According to DFT (PBEsol), MnZnS2 [Cm] (+1% biaxial strain in the (010) plane) has a largest spin moment on one atom of 4.008 μB, an energy relative to the unstrained cell of 1.268 meV/atom and a mean in-plane stress, positive in tension of 1.150 GPa.

At the DFT (PBE) level, a sheet of ZrVSe2Te2 (remark: doubtful) shows a largest spin moment on one atom of 1.189 μB.

According to r2SCAN meta-GGA, PbSrFeBiO6 [F-43m] (remark: not the ground state) has a largest spin moment on one atom of 2.849 μB.

At the PBE+U level, K6V2O7 [No. 14] shows a largest spin moment on one atom of 0.940 μB.

At the PBE+U level, Ag2MnOF4 [No. 63] shows a largest spin moment on one atom of 4.530 μB.

According to DFT (PBE), Zr2FeSe2S2 [No. 8] (-0.5% (001) biaxial strain) has a largest spin moment on one atom of 2.221 μB, an energy relative to the unstrained cell of 0.441 meV/atom and a mean in-plane stress, positive in tension of -0.596 GPa.

According to HSE06 hybrid DFT, Ba2TiRuO6 [No. 123] has a largest spin moment on one atom of 0.580 μB.

At the DFT (PBE) level, an isolated sheet of MnP2GeSe6 shows a largest spin moment on one atom of 4.147 μB.

According to r2SCAN meta-GGA, MnBSbO5 [P3121] has a largest spin moment on one atom of 4.580 μB.

At the DFT-LDA level, a sheet of CeTe3 shows a largest spin moment on one atom of 0.620 μB.

According to r2SCAN meta-GGA, ScNiO3 [No. 62] has a largest spin moment on one atom of 1.820 μB.

According to r2SCAN meta-GGA, MgMnTe2 [No. 115] (+2.4% axial strain in the [001] direction) has a largest spin moment on one atom of 4.369 μB.